Simulation summary

Crystal, Space group, Functional, Mean distance from Cs to its 14 nearest neighbours [Å]
CsNaCuP, P2₁/m, DFT (PBEsol), 3.778